{"formula": "hexagonal AlN", "sg": "P63mc", "case": "pure edge threading dislocation with b = 1/3⟨11-20⟩, Burgers vector 1/3⟨11-20⟩, line along [0001], glide plane (1-100), core structure: 4 ring, dipole array with cores 18 Å apart", "xc": "DFT (r2SCAN)", "remark": "not checked against measurements; microscopy shows another core structure", "shortest Al-N bond (at the core) [Å]": 1.82, "longest Al-N bond (at the core) [Å]": 2.23}